DFT results

## TlUF₆ in R3̄, No. 148
SevenNet-0 (machine-learned potential) results
formation enthalpy: -3.1 eV per atom